Simulation summary

According to PBE linear response, Co3AuN in Pm-3m (transition: Curie) has a Weiss constant θ from linear-response Jij of 819 K.